Calculated properties

Ta2Ti3Mn intermetallic (R-3m) | MACE-MPA-0 (machine-learned potential) | formation enthalpy -0.03 eV/atom
Li4CaBi2 intermetallic (R-3m) | GAM (remark: doubtful: it includes the strain energy of another functional's geometry) | formation enthalpy -0.26 eV/atom
FeIr2Cd3 intermetallic (P4/mmm) | DFT-r2SCAN (remark: not the ground state) | formation enthalpy 0.29 eV/atom
Sc2S2Se (R-3m) | r²SCAN+rVV10+SOC | formation enthalpy -2.12 eV/atom